First-principles data

We ran LDA on PrSF (P4/nmm) and found that its largest atomic spin magnetic moment is 1.971 μB.